First-principles data

H-terminated 4H-SiC(0001) (one H per surface Si atom), band of the umbrella of CH3 bonded to Si (3 modes per cell) at the reacting site after the step Si-H* + SiMe3(NMe2) → Si-SiMe3* + HNMe2, A_cell = 1.0 nm² by rev-vdW-DF2 (remark: the product may have lower forms) => harmonic vibrational frequency (intensity-weighted average) 1230 cm⁻¹